PBE gives rhombohedral TaVSe2 (R-3m) (in the unit cell of TaVS2) a calculated bandgap energy of 0.00 eV.
vdW-DF2 gives trigonal HfZrNbSe6 (P3m1) a calculated bandgap energy of 0.00 eV.
PBE gives tetragonal Ta2O5 (I4/mmm) a calculated bandgap energy of 1.68 eV. Experiment gives Ta2O5 (phase not stated) a band gap of 4.0 eV (n-type).
SCAN predicts that orthorhombic KAsO2 (Pbcm) ((100) biaxial strain, ε = +1%) has a calculated bandgap energy of 4.06 eV.